- Mn3Ni2O8 (C2/m, monoclinic): LDA maximum spin magnetic moment on a single atom 2.810 Bohr magnetons
- PtSTe (Pm, monoclinic): LDA DOS within ~0.4 eV of EF 0.347 states/eV per atom
- C3Hf8N3 (P-1, triclinic): GGA-PBEsol DOS within ~0.4 eV of EF 0.440 states/eV per atom
- Cr3Ge (Pm-3n, cubic), Pb incorporated on the Cr sublattice, site fraction 1/24: LDA (remark: doubtful: it includes the strain energy of another functional's geometry) energy of substitution 5.2 eV